Simulation summary

| formula | symmetry | case | functional | remark | result |
|---|---|---|---|---|---|
| polar orthorhombic ZrO$_2$ | - | point defect $\mathrm{H_{O}}$, site 4a, local environment Zr: 3, O: 1, mean bond length at the site 2.23 Å | r²SCAN with HSE06 band edges + a polaron self-interaction correction | the carriers may be the host's own; a charge may not be stable; the host's gap may be too narrow; the carriers probably lie mostly on the host's atoms; this method missed its lab check | transition level above valence band (+1/0) 4.74 eV; transition level below conduction band (+1/0) 0.76 eV; transition level above valence band (0/-1) 4.81 eV; transition level below conduction band (0/-1) 0.69 eV |
| hydroxylated (101) face of α-cristobalite (SiO$_2$) bearing 4.9 Q³ silanols per nm² | - | etch step (*O)3SnF + HF(g) → (*O)2SnF2···*OH (HF adding across the Sn-O back bond; Sn in place of the reacting Si atom), computational cell spanning 1.63 nm² in the surface plane | transition-state theory on HSE06-D3(BJ)//r²SCAN+rVV10 | r2SCAN+rVV10 missed its lab check on barriers; a lower adsorbed state, with the proton already passed, may exist | log10 of the rate constant of crossing the barrier in s⁻¹ (from the adsorbed state, 25 °C) 8.8; log10 of the rate constant of crossing the barrier in s⁻¹ (from the adsorbed state, 250 °C) 10.6; log10 of the rate constant of crossing the barrier in s⁻¹ (from the adsorbed state, 600 °C) 11.6 |
| single palladium atom on the (110) face of tantalum | - | - | r²SCAN+rVV10 | - | distance to the nearest Ta atom (at the easiest hop's saddle) 2.51 Å; height above the clean surface's outermost atom (at the easiest hop's saddle) 1.97 Å; Bader charge (at the easiest hop's saddle) -0.75 e; magnitude of its Hirshfeld spin moment (at the easiest hop's saddle) 0.00 μB |
| gas-phase dissociative ionization e⁻ + GaH2(OtBu) → GaH2⁺ + OtBu + 2 e⁻ | - | - | B2GP-PLYP-D3(BJ)//ωB97X-D3(BJ) | not checked against measurements | thermochemical threshold energy at 0 K 11.14 eV |
| (111)-oriented bixbyite In$_2$O$_3$ with a clean surface | - | reaction InCl3(CO)* + CO(g) → InCl3(CO)2* at a top In atom (originally bonded to 5 O), simulation cell with a 1.78 nm² cross-section parallel to the surface | RPBE//r²SCAN+rVV10 | not checked against measurements; a state may be metastable | reaction energy of the ligand's uptake 0.03 eV |
| Ta(C$_2$H$_4$)F$_4$* on Al-terminated Al$_3$Ta(110) | - | - | rev-vdW-DF2 | some starts fell apart, so it may be short-lived | shortest bond from adsorbate Ta to surface Al 2.89 Å; shortest bond from adsorbate Ta to surface Ta 3.00 Å; shortest bond from adsorbate C to surface Al 2.22 Å; shortest bond from adsorbate F to surface Al 1.78 Å; longest Ta-C bond length within the adsorbate 2.29 Å; C-C bond length within the adsorbate 1.49 Å |
| SiH$_2$ on clean NiSi(010) (Pnma setting, b the shortest axis) | - | undissociated, 0.89 molecules/nm² | r²SCAN+rVV10 | the thin slab distorts; the surface is metastable, as it has a lower form; at best metastable, as a reacted form is lower in r2SCAN+rVV10; a bond of the surface opens | shortest bond from adsorbate Si to surface Si 2.39 Å; shortest bond from adsorbate Si to surface Ni 2.27 Å; shortest bond from adsorbate H to surface Ni 1.63 Å; largest change in Si-H bond length on adsorption 0.139 Å |
| wurtzite ZnO | P63mc | N on O's site next to a vacancy of Zn, charge 0, spin 1/2, about C1 symmetry, nucleus: O with 4 Zn at 1.92 to 1.99 Å, 2.79 Å from the atom with the most spin | DFT-HSE06 | this charge is never the stable one | principal ¹⁷O hyperfine value (smallest in size) 2.45 MHz; principal ¹⁷O hyperfine value (middle in size) 2.73 MHz; principal ¹⁷O hyperfine value (largest in size) -5.40 MHz; core-polarization part of the isotropic ¹⁷O hyperfine coupling 1.96 MHz |
| H_i in a-In-Ga-Zn-O (In:Ga:Zn = 5:1:6) | - | charge: -1, geometry: hydroxyl, O–Zn: 2.09 Å, O–In: 2.13 Å, H to next O: 1.64 Å | DFT-r2SCAN | a learned potential made the glass; this method's wavenumbers just missed their lab check | harmonic O-H stretch wavenumber 3367 cm-1; O-H bond length 0.978 Å; Bader charge of H 0.59 e |
| amorphous In-Zn-O with In:Zn = 1:1 | - | O atom (bonded to 3 In and 1 Zn; 2.63 Å from the defect) at an O vacancy (charge 0; the missing O was bonded to 4 In; nearest metals In at 1.9 Å, In at 2.1 Å, In at 2.2 Å, In at 2.4 Å and Zn at 3.5 Å) | DFT-r2SCAN | such values missed their lab check; a learned potential made the glass; it may ionize in a larger cell | quadrupole coupling C_Q of ¹⁷O 2.65 MHz; field-gradient asymmetry η 0.58 |
| one argon atom on suspended defect-free monolayer 1H-MoSe$_2$ | - | - | transition-state theory on HSE06-D3(BJ) on r²SCAN+rVV10 geometries | not checked against measurements; rough, by a factor of ten or more; no tunnelling | log10 of the rate of crossing the barrier through the sheet in s⁻¹ (per opening, from the gas at 1 bar, 25 °C) -183.5; log10 of the rate of crossing the barrier through the sheet in s⁻¹ (per opening, from the gas at 1 bar, 400 °C) -78.2 |
| zircon-type HfSiO$_4$ | - | point defect $\mathrm{Zn_{i}}$ | DFT-HSE06 | a lower state may be missing; the host's gap may be too narrow; this method missed its lab check | transition level above valence band (+2/0) 5.16 eV; transition level below conduction band (+2/0) 2.06 eV; transition level above valence band (0/-2) 6.05 eV; transition level below conduction band (0/-2) 1.16 eV |
| gaseous PtCl2⁺ | - | quartet, cation of: platinum dichloride | B2GP-PLYP-D3(BJ)//ωB97X-D3(BJ) | - | electronic energy of the doublet relative to the quartet 0.11 eV |
| the aqueous reaction H3PO4 + Si(OH)3(OSiF(OH)2) → SiF(OH)2(OP(O)(OH)2) + Si(OH)4 | - | undissociated molecules at 1 mol/L in pure water, no explicit solvent | LC-ωPBE-D3(BJ)/SMD//B3LYP-D4 | checked against only a few measurements | Gibbs energy of reaction at 25 °C 15.0 kJ/mol |
| gas-phase dissociative ionization e⁻ + Cu(acac)(NCMe) → Cu(acac)⁺ + MeCN + 2 e⁻ | - | NCMe: acetonitrile, acac: acetylacetonato | B2GP-PLYP-D3(BJ)//ωB97X-D3(BJ) | not checked against measurements; the double hybrid and the other functionals disagree | thermochemical threshold energy at 0 K 9.66 eV |
| hcp-Ru(10-10) slab with one S atom adsorbed per supercell | - | cleaved so that the top layer lies 0.78 Å above the next layer, surface cell of 92 Å² | r²SCAN + Boltzmann transport | this method missed its lab check | diffuseness 1 - p of electron scattering (share of drift momentum lost, 0 if specular) 0.649; added resistivity times thickness per surface of a thick film (averaged over current directions) 4.39 μΩ cm nm; added resistivity times thickness per surface of a thick film (current along [1-210]) 5.44 μΩ cm nm; added resistivity times thickness per surface of a thick film (current along [0001]) 3.32 μΩ cm nm; diffuse-scattering cross-section per defect 18.0 Å²; rise in resistivity times thickness over the clean surface's, scaled to one defect per nm² 1.22 μΩ cm nm |
| CO adsorbed on Ir(111) precovered with 3.9 C per nm² | - | 1.03 nm² cell | rev-vdW-DF2 | this method missed its lab check on clean surfaces; the search may have missed a lower arrangement of the layer | adsorption energy (negative if bound) -2.04 eV; change in adsorption energy from the clean surface (positive if weaker) 0.14 eV |
| gas-phase dissociative electron attachment e⁻ + MeSO3H → SO2(OH)⁻ + CH3 | - | parent molecule: methanesulfonic acid | ωB97M-V//ωB97X-D3(BJ) | not checked against measurements | thermochemical threshold energy at 0 K 0.03 eV |
| 2H-stacked WSe$_2$ (P63/mmc) in which tantalum substitutes for 3.12% of the tungsten atoms (impurity density 5.0×10²⁰ cm⁻³) | - | bulk layered material, ordered neutral dopants, lattice constants fixed at pristine r2SCAN+rVV10 values, SOC neglected | r²SCAN on r²SCAN+rVV10 geometries | the same calculation in HSE06 missed its lab check | calculated change in the band gap on doping (between the host-like band edges) -0.029 eV |
| non-crystalline In–Ga–Zn oxide with [In]:[Ga]:[Zn] = 4:2:3 | - | Ga atom (neighbours O at 1.81, 1.87 and 1.93 Å; H at 1.56 Å; nearest metal Zn at 2.87 Å; 1.56 Å from the defect) at an O vacancy holding one H (charge +1; as H on metal; the missing O was bonded to 1 In, 1 Ga and 1 Zn; nearest metals Ga at 1.9 Å, Zn at 2.3 Å, In at 2.6 Å, Zn at 3.0 Å and In at 3.5 Å) | HSE06 on r²SCAN geometries | such values missed their lab check; a learned potential made the glass | quadrupole coupling C_Q of ⁷¹Ga 27.5 MHz; field-gradient asymmetry η 0.87 |
| MnP-type PtSi | - | r²SCAN geometry, b < a < c setting | r²SCAN+SOC | the lattice has imaginary phonons at 295 K in one or more functionals | ballistic conductance per area (across the (001) plane) 0.393 ×10¹⁵ S/m²; ballistic conductance per area (across the (100) plane) 0.451 ×10¹⁵ S/m²; ballistic conductance per area (across the (010) plane) 0.401 ×10¹⁵ S/m²; ballistic conductance per area (across the (110) plane) 0.424 ×10¹⁵ S/m²; ballistic conductance per area (across the (101) plane) 0.449 ×10¹⁵ S/m²; ballistic conductance per area (across the (011) plane) 0.417 ×10¹⁵ S/m² |
| initially bare TiN(100), then modified (N replaced by 2 O: 5.6 per nm²) | - | recoil ejection of O from the surface, O sitting 0.02 Å below the top atom, 2-fold coordinated to substrate Ti, one run after a 11.93 eV kick straight out along the normal, lateral cell area 0.71 nm², 0 K | r²SCAN molecular dynamics | - | force pulling the O back (at 43.87 fs) 1.19 eV/Å; force pulling the O back (at 53.8 fs) 0.79 eV/Å; force pulling the O back (at 64.36 fs) 0.43 eV/Å |
| (0001)-oriented α-Al$_2$O$_3$ with its surface hydroxylated to 15.3 bridging OH per nm² | - | Hf atom (in C12H27HfO3; bonded to 3 O, and to 3 O of the surface) of the adsorbed product of the step O-H* + Hf(OtBu)4 → O-Hf(OtBu)3* + tBuOH, θ = 0.73 nm⁻² | r²SCAN ΔSCF on r²SCAN+rVV10 geometries | its lab check passed, but had no case like this; its calibration, in a metal, may not carry over; the product may have lower forms; less sure for a transition metal in a compound | core-level Hf 4f7/2 binding energy (from the vacuum level of the adsorbate-free surface, calibrated to one measured line) 19.93 eV |
| H interstitial in amorphous Ga$_2$O$_3$ | - | model 3 (180 atoms/cell), Fermi level at E$_C$, reservoir ½H$_2$ | HSE06 (relaxed in HSE06) | a learned potential made the glass; the activation energy is too high, to judge by measurements | lowest formation energy plus long-range migration barrier (charge +1) 1.16 eV |
| Ruddlesden-Popper Sr2TiO4 with 1 Sn for Ti in 4 formula units | - | stress-free, space group P4/m, the ideal Ruddlesden-Popper cell's axes a ≤ b, single domain at 0 K and fixed strain | r²SCAN+rVV10 with PBEsol's Born charges and ε∞ | this method missed its lab check | permittivity between fields of ±1 MV/cm (along b) 64.2; polarization induced by 1 MV/cm (along b) 5.60 μC/cm²; energy density stored at 1 MV/cm (along b) 2.58 J/cm³ |
| H-terminated Si(111) (one H per surface Si atom) | - | etch step (*Si)3Si• + CCl4(g) → (*Si)3SiCl + CCl3(g) (the dangling bond taking Cl from CCl4), computational cell spanning 1.15 nm² in the surface plane | HSE06-D3(BJ)//r²SCAN+rVV10 with a ωB97M-V cluster correction | not checked against measurements | adsorption energy before reaction (negative if bound) -0.44 eV; reaction energy (from the separated reactants to the separated products) -1.41 eV; reaction energy (from the separated reactants to the adsorbed products, before desorption) -1.72 eV; desorption energy of the gaseous product 0.32 eV |
| a-HfO$_2$ with a surface OH coverage of 6.7 per nm² | - | reaction [CHO2]* + HfCl4 → Cl* + [CHO2]HfCl3* at a full inhibitor layer of HCOOH (bound by HCOOH + OH* → CHO2* + H2O; 6.7 per nm²), less one molecule per cell,, supercell area 1.19 nm², p$_{gas}$ = 10 Pa | transition-state theory on ωB97M-V//r²SCAN+rVV10 | not checked against measurements; from a constrained structure, not a true saddle; in the adsorbed product the ligand only bridges to the surface; one patch of a glass that a learned potential made; other bonds change too; the product can fall back, so it assumes a further step that takes 1 s; with estimated vibrations | log10 of the net rate per site in s⁻¹, ignoring competing reactions (150 °C) 0.2; log10 of the net rate per site in s⁻¹, ignoring competing reactions (250 °C) -0.7; log10 of the net rate per site in s⁻¹, ignoring competing reactions (350 °C) -2.7 |
| RuSi (1 1 0) | #221 | Ru atom 0.15 Å beneath the outermost atom of a relaxed 1×1 slab, Ru–Si-terminated on both sides, thickness 16.5 Å, interlayer spacing 2.06 Å at the cleavage plane | DFT-r2SCAN | - | outward displacement from the bulk site -0.09 Å; lateral displacement from the bulk site 0.00 Å; Bader charge -0.75 e; shortest Ru-Si distance 2.41 Å |
| wurtzite AlN with Ca on 8.33% of the cation sites and Ge on 8.33% of the cation sites | - | stress-free, one quasi-random Al40Ca4Ge4N48 cell | r²SCAN+rVV10 | not checked against measurements | lattice constant a 3.157 Å; lattice constant c 5.060 Å |
| adsorbate-free NiAl(110) | - | etch step Cl2(g) → 2 Cl (each on 1 Al and 2 Ni) (Cl2 breaking its Cl-Cl bond), simulation cell with a 0.92 nm² cross-section parallel to the surface | rev-vdW-DF2//r²SCAN+rVV10 | not checked against measurements | reaction energy (from the separated reactants to the product) -3.73 eV |
| dissociative ionization of gaseous SiCl$_3$I into SiCl$_2$I + Cl⁺ + 2 e⁻ by electron impact | - | - | CCSD(T)//ωB97X-D3(BJ) | not checked against measurements | thermochemical threshold energy at 0 K 17.44 eV |
| electron-attachment-induced cleavage of vapor-phase Si(SiCl$_3$)Cl$_2$ into neutral Si(SiCl$_3$)Cl and the atomic chlorine anion | - | - | r²SCAN-D4//ωB97X-D3(BJ) | not checked against measurements | thermochemical threshold energy at 0 K 0.18 eV |